DFT results

Task: estimate the r2SCAN+rVV10 result for layered hexagonal Zn0.67Mg0.33O with its layers held flat and Se on 2.08% of the anion sites (stress-free, one quasi-random Zn32Mg16O47Se cell).
Answer: Se effective coordination number 4.9 and average bond distance of Se to its bonded neighbors 2.349 Å